crystal, symmetry, functional, remark, result
AlO₄P-31, -, r2SCAN meta-GGA, -, EST(h⁺) 0.95 eV; ε_STH − ε_VBM 2.43 eV
Na6Ta4O13, P21, r2SCAN meta-GGA, -, EST(h⁺) 0.93 eV; ε_STH − ε_VBM 2.47 eV
LiMgVO4, Cmcm, r2SCAN+rVV10, -, EST(h⁺) 0.45 eV; ε_STH − ε_VBM 1.61 eV
F₃H₂NZn₂, Pmmn, r2SCAN+rVV10, -, EST(h⁺) 0.92 eV; ε_STH − ε_VBM 2.06 eV
KNaO₄Ti, C2/c, r2SCAN meta-GGA, -, EST(h⁺) 1.21 eV; ε_STH − ε_VBM 2.62 eV
lanthanum yttrium aluminum oxide LaYAl₂O₆, Pmn2₁, r2SCAN meta-GGA, -, EST(h⁺) 0.50 eV; ε_STH − ε_VBM 1.46 eV
La₈Li₂O₂₅Si₆, P3, r2SCAN meta-GGA, -, EST(h⁺) 0.89 eV; ε_STH − ε_VBM 2.42 eV
brannerite-type O₆V₂Zn, C2/m, r2SCAN meta-GGA, -, EST(h⁺) 0.04 eV; ε_STH − ε_VBM 0.65 eV
F₁₉H₂₀Mg₅O₂₁YZn₁₄, P1, r2SCAN meta-GGA, -, EST(h⁺) 1.31 eV; ε_STH − ε_VBM 2.79 eV
BeB12H12, P42/m, r2SCAN meta-GGA, -, EST(h⁺) 0.24 eV; ε_STH − ε_VBM 1.11 eV
stolzite (O₄PbW), -, r2SCAN meta-GGA, -, EST(h⁺) 0.27 eV; ε_STH − ε_VBM 1.02 eV
strontium vanadium oxide Sr₅V₃O₁₃, P6̄, r2SCAN meta-GGA, -, EST(h⁺) 1.23 eV; ε_STH − ε_VBM 2.23 eV
magnesium tin fluoride MgSnF₄, P1̄, r2SCAN meta-GGA, -, EST(h⁺) 0.91 eV; ε_STH − ε_VBM 2.57 eV
Ca2Y2O5, Cmcm, r2SCAN meta-GGA, -, EST(h⁺) 0.72 eV; ε_STH − ε_VBM 1.90 eV
tetragonal BaF₄Sn, -, r2SCAN+rVV10, -, EST(h⁺) 1.19 eV; ε_STH − ε_VBM 2.72 eV; energy barrier for small-polaron hopping of holes 0.20 eV
O₂Si, R3̄m, r2SCAN+rVV10, -, EST(h⁺) 0.42 eV; ε_STH − ε_VBM 1.72 eV
AgF₆GeRb, F4̄3m, r2SCAN meta-GGA, -, EST(h⁺) 1.25 eV; ε_STH − ε_VBM 2.64 eV
La₂O₁₂Te₃, C2/c, r2SCAN meta-GGA, -, EST(h⁺) 1.15 eV; ε_STH − ε_VBM 3.00 eV; energy level above the VBM of a hole self-trapped on O 3.00 eV
orthorhombic NaTaO3, Pnma, r2SCAN meta-GGA, -, EST(h⁺) 0.60 eV; ε_STH − ε_VBM 1.83 eV
sodium indium oxide Na₅InO₄, Pmmn, r2SCAN meta-GGA, -, EST(h⁺) 0.53 eV; ε_STH − ε_VBM 1.45 eV
Nd2O3, P-3m1, r2SCAN meta-GGA, -, EST(h⁺) 0.49 eV; ε_STH − ε_VBM 1.41 eV
Ca₃O₆Te, P2₁/c, r2SCAN meta-GGA, -, EST(h⁺) 0.74 eV; ε_STH − ε_VBM 1.98 eV
Ca₃Ga₃Ge₂O₁₄Ta, P321, r2SCAN meta-GGA, -, EST(h⁺) 1.24 eV; ε_STH − ε_VBM 2.79 eV
K2SnO3, Pnma, r2SCAN+rVV10, -, EST(h⁺) 0.78 eV; ε_STH − ε_VBM 1.81 eV
B₆O₁₃Zn₄, I4̄3m, r2SCAN meta-GGA, -, EST(h⁺) 0.63 eV; ε_STH − ε_VBM 1.69 eV
B₂O₄Zn, R3̄, r2SCAN meta-GGA, -, EST(h⁺) 0.87 eV; ε_STH − ε_VBM 2.31 eV
H₄O₂₁Se₄Sm₄, P1, r2SCAN+rVV10, -, EST(h⁺) 1.50 eV; ε_STH − ε_VBM 2.92 eV
Ca15GeSi16N32, P1, r2SCAN+rVV10, -, EST(h⁺) 0.65 eV; ε_STH − ε_VBM 1.49 eV
yttrium tungsten oxide Y₆WO₁₂, R3̄, r2SCAN+rVV10, -, EST(h⁺) 0.73 eV; ε_STH − ε_VBM 1.94 eV
RbSbO2, C2/c, r2SCAN meta-GGA, -, EST(h⁺) 0.38 eV; ε_STH − ε_VBM 1.08 eV
H₂SiCO, P4/m, r2SCAN+rVV10, no self-trapped carrier was found, EST(h⁺) 0.00 eV
CsF₅OTe, P1, r2SCAN meta-GGA, -, EST(h⁺) 1.49 eV; ε_STH − ε_VBM 3.09 eV